Calculated properties

* CdSbP [C2], 121Sb Mössbauer parameters: r2SCAN+rVV10 isomeric shift of Sb referred to InSb -1.22 mm/s, nuclear quadrupole coupling constant of antimony 10.52 mm/s, zz component of the Sb electric-field-gradient tensor in its principal axis system -24.0 ×10²¹ V/m², asymmetry parameter of the electric field gradient at Sb 0.84
* Ba2ZnSbN [P21/m], 121Sb Mössbauer spectrum: r2SCAN+rVV10 isomeric shift of Sb referred to InSb 1.20 mm/s, nuclear quadrupole coupling constant of antimony -3.68 mm/s, zz component of the Sb electric-field-gradient tensor in its principal axis system 8.40 ×10²¹ V/m², asymmetry parameter of the electric field gradient at Sb 0.88
* Li$_2$RbSb [Pmmn], 121Sb Mössbauer parameters: r2SCAN+rVV10 isomeric shift of Sb referred to InSb 1.70 mm/s, nuclear quadrupole coupling constant of antimony -3.19 mm/s, zz component of the Sb electric-field-gradient tensor in its principal axis system 7.28 ×10²¹ V/m², asymmetry parameter of the electric field gradient at Sb 0.47
* Pt$_{12}$Mg$_3$Sb [P4/mmm], 121Sb Mössbauer parameters: DFT-r2SCAN isomeric shift of Sb referred to InSb -0.04 mm/s, nuclear quadrupole coupling constant of antimony -2.68 mm/s, zz component of the Sb electric-field-gradient tensor in its principal axis system 6.11 ×10²¹ V/m², asymmetry parameter of the electric field gradient at Sb 0.00
* Au$_2$Dy$_5$Sb [I4/mcm], 121Sb Mössbauer parameters: DFT-r2SCAN isomeric shift of Sb referred to InSb 1.71 mm/s, nuclear quadrupole coupling constant of antimony 2.37 mm/s, zz component of the Sb electric-field-gradient tensor in its principal axis system -5.40 ×10²¹ V/m², asymmetry parameter of the electric field gradient at Sb 0.00
* InV$_6$Sb [Pm-3], 121Sb Mössbauer parameters: DFT-r2SCAN isomeric shift of Sb referred to InSb 3.16 mm/s, nuclear quadrupole coupling constant of antimony -1.39 mm/s, zz component of the Sb electric-field-gradient tensor in its principal axis system 3.17 ×10²¹ V/m², asymmetry parameter of the electric field gradient at Sb 0.00
* RbSbSeO$_6$ [P312], 121Sb Mössbauer parameters: DFT-r2SCAN isomeric shift of Sb referred to InSb 7.56 mm/s, nuclear quadrupole coupling constant of antimony -2.75 mm/s, zz component of the Sb electric-field-gradient tensor in its principal axis system 6.28 ×10²¹ V/m², asymmetry parameter of the electric field gradient at Sb 0.00
* Nb$_2$ZrSb [Cmcm], 121Sb Mössbauer parameters: DFT-r2SCAN isomeric shift of Sb referred to InSb 2.28 mm/s, nuclear quadrupole coupling constant of antimony -0.73 mm/s, zz component of the Sb electric-field-gradient tensor in its principal axis system 1.67 ×10²¹ V/m², asymmetry parameter of the electric field gradient at Sb 0.40
* AlSc$_4$C$_2$Sb [P-6m2], 121Sb Mössbauer parameters: DFT-r2SCAN isomeric shift of Sb referred to InSb -0.83 mm/s, nuclear quadrupole coupling constant of antimony 15.70 mm/s, zz component of the Sb electric-field-gradient tensor in its principal axis system -35.8 ×10²¹ V/m², asymmetry parameter of the electric field gradient at Sb 0.00
* Bi$_3$Pd$_4$Sr$_2$Sb [P-4m2], 121Sb Mössbauer parameters: r2SCAN+rVV10 isomeric shift of Sb referred to InSb -0.25 mm/s, nuclear quadrupole coupling constant of antimony 5.75 mm/s, zz component of the Sb electric-field-gradient tensor in its principal axis system -13.1 ×10²¹ V/m², asymmetry parameter of the electric field gradient at Sb 0.00
* Y$_2$SbSe [Pmmn], 121Sb Mössbauer parameters: r2SCAN+rVV10 isomeric shift of Sb referred to InSb 1.67 mm/s, nuclear quadrupole coupling constant of antimony -0.43 mm/s, zz component of the Sb electric-field-gradient tensor in its principal axis system 0.98 ×10²¹ V/m², asymmetry parameter of the electric field gradient at Sb 0.72
* NiBaSb [P2$_1$3], 121Sb Mössbauer parameters: r2SCAN+rVV10 isomeric shift of Sb referred to InSb 1.59 mm/s, nuclear quadrupole coupling constant of antimony -1.56 mm/s, zz component of the Sb electric-field-gradient tensor in its principal axis system 3.55 ×10²¹ V/m², asymmetry parameter of the electric field gradient at Sb 0.00
* RhMgSb [F-43m], 121Sb Mössbauer parameters: DFT-r2SCAN isomeric shift of Sb referred to InSb 1.72 mm/s, nuclear quadrupole coupling constant of antimony 0.00 mm/s
* Ca$_2$Sb$_2$O$_7$ [Fd-3m], 121Sb Mössbauer parameters: DFT-r2SCAN isomeric shift of Sb referred to InSb 8.68 mm/s, nuclear quadrupole coupling constant of antimony 0.43 mm/s, zz component of the Sb electric-field-gradient tensor in its principal axis system -0.99 ×10²¹ V/m², asymmetry parameter of the electric field gradient at Sb 0.00
* Sc$_4$GeC$_2$Sb [P-6m2], 121Sb Mössbauer parameters: DFT-r2SCAN isomeric shift of Sb referred to InSb -0.82 mm/s, nuclear quadrupole coupling constant of antimony 15.68 mm/s, zz component of the Sb electric-field-gradient tensor in its principal axis system -35.8 ×10²¹ V/m², asymmetry parameter of the electric field gradient at Sb 0.00
* Pt$_9$Hf$_2$Sb [P4/mmm], 121Sb Mössbauer parameters: DFT-r2SCAN isomeric shift of Sb referred to InSb 0.76 mm/s, nuclear quadrupole coupling constant of antimony -2.79 mm/s, zz component of the Sb electric-field-gradient tensor in its principal axis system 6.37 ×10²¹ V/m², asymmetry parameter of the electric field gradient at Sb 0.00
* Ta$_3$Sb$_2$S$_6$ [P6$_3$/mcm], 121Sb Mössbauer parameters: DFT-r2SCAN isomeric shift of Sb referred to InSb -5.25 mm/s, nuclear quadrupole coupling constant of antimony -13.58 mm/s, zz component of the Sb electric-field-gradient tensor in its principal axis system 31.0 ×10²¹ V/m², asymmetry parameter of the electric field gradient at Sb 0.00
* AcSbS [P4/nmm], 121Sb Mössbauer parameters: r2SCAN+rVV10 isomeric shift of Sb referred to InSb -0.97 mm/s, nuclear quadrupole coupling constant of antimony 19.77 mm/s, zz component of the Sb electric-field-gradient tensor in its principal axis system -45.1 ×10²¹ V/m², asymmetry parameter of the electric field gradient at Sb 0.00
* Cs2LiInSb2 [Ibam], 121Sb Mössbauer spectrum: r2SCAN+rVV10 isomeric shift of Sb referred to InSb 0.51 mm/s, nuclear quadrupole coupling constant of antimony 9.38 mm/s, zz component of the Sb electric-field-gradient tensor in its principal axis system -21.4 ×10²¹ V/m², asymmetry parameter of the electric field gradient at Sb 0.05
* Zr$_3$SbS$_8$ [R-3m], 121Sb Mössbauer parameters: r2SCAN+rVV10 isomeric shift of Sb referred to InSb -2.50 mm/s, nuclear quadrupole coupling constant of antimony 1.54 mm/s, zz component of the Sb electric-field-gradient tensor in its principal axis system -3.52 ×10²¹ V/m², asymmetry parameter of the electric field gradient at Sb 0.00
* Yb$_2$Rb$_2$SbAs [P4mm], 121Sb Mössbauer parameters: r2SCAN+rVV10 isomeric shift of Sb referred to InSb 1.39 mm/s, nuclear quadrupole coupling constant of antimony -3.05 mm/s, zz component of the Sb electric-field-gradient tensor in its principal axis system 6.95 ×10²¹ V/m², asymmetry parameter of the electric field gradient at Sb 0.00
* Sr2Au15Sb2 [R-3m], 121Sb Mössbauer spectrum: DFT-r2SCAN isomeric shift of Sb referred to InSb -2.85 mm/s, nuclear quadrupole coupling constant of antimony 1.92 mm/s, zz component of the Sb electric-field-gradient tensor in its principal axis system -4.39 ×10²¹ V/m², asymmetry parameter of the electric field gradient at Sb 0.00
* NdBa$_2$SbO$_6$ [R-3], 121Sb Mössbauer parameters: DFT-r2SCAN isomeric shift of Sb referred to InSb 8.21 mm/s, nuclear quadrupole coupling constant of antimony -0.08 mm/s, zz component of the Sb electric-field-gradient tensor in its principal axis system 0.191 ×10²¹ V/m², asymmetry parameter of the electric field gradient at Sb 0.00
* Fe$_3$Ca$_3$SbSi$_2$O$_{14}$ [P321], 121Sb Mössbauer parameters: DFT-r2SCAN isomeric shift of Sb referred to InSb 8.01 mm/s, nuclear quadrupole coupling constant of antimony 1.51 mm/s, zz component of the Sb electric-field-gradient tensor in its principal axis system -3.44 ×10²¹ V/m², asymmetry parameter of the electric field gradient at Sb 0.04